Calculated properties

| formula | space group | system | functional | result |
|---|---|---|---|---|
| BeZnGe2As4 | I-4 | - | HSE06 | lowest optical phonon at the zone centre (negative if imaginary) 90.58 cm⁻¹ |
| AlB₆N₄P₃ | R3m, no. 160 | ε_biax = +3% in the (0001) plane | r²SCAN | lowest optical phonon at the zone centre (negative if imaginary) 104.4 cm⁻¹ |
| chalcopyrite-type CuPN₂ | - | ε_biax = -2.4% in the (110) plane | r²SCAN+D3(BJ) | lowest optical phonon at the zone centre (negative if imaginary) 109.7 cm⁻¹; mean electronic relative permittivity 6.053; long-wavelength refractive index (mean over directions) 2.460 |
| hexagonal WSi2 | P6222 | +1% biaxial strain in the (10-10) plane | PET-MAD-S 1.6+D3(BJ) (machine-learned potential) | lowest optical phonon at the zone centre (negative if imaginary) 151.5 cm⁻¹ |
| RhScLiSb | F-43m, no. 216 | - | PBEsol | lowest optical phonon at the zone centre (negative if imaginary) 161.7 cm⁻¹; mean electronic relative permittivity 17.78; long-wavelength refractive index (mean over directions) 4.216; birefringence (extraordinary less ordinary index) 0.000 |
| Ga2GeTe4 | C2/m | - | PBEsol | lowest optical phonon at the zone centre (negative if imaginary) 18.06 cm⁻¹ |
| FrHO | Cmc2₁, no. 36 | - | r²SCAN | lowest optical phonon at the zone centre (negative if imaginary) 43.07 cm⁻¹; mean electronic relative permittivity 2.974; long-wavelength refractive index (mean over directions) 1.724 |
| W₃Ti | Immm, no. 71 | - | EAM (force field) | lowest optical phonon at the zone centre (negative if imaginary) 122.1 cm⁻¹ |